DFT results

* gas-phase dissociative electron attachment e⁻ + Hacnac → CH3NHC(CH2)CHC(O)CH3 + H⁻, parent molecule: 4-methylamino-3-penten-2-one: CCSD(T)//ωB97X-D3(BJ) (remark: not checked against measurements) 0 K thermochemical threshold energy 3.15 eV